Calculated properties

YRb3F6 in I4/mmm | r2SCAN | density ρ: 3.25 g/cm³ | formation energy with respect to competing phases: 113 meV atom⁻¹ | cohesive energy (E_coh): 4.62 eV atom⁻¹
Li4Fe3F12 in P1, element: Fe | PBEsol+U+V (U and V by linear response) | largest magnetic moment on any atom calculated with PBEsol+U+V: 3.90 μ_B
CoBeAs in Pnma | r2SCAN | net magnetic moment μ: 0.24 μB/atom
SnRhTlBr6 in C2 | vdW-DF-cx | net magnetic moment μ: 0.00 μB/atom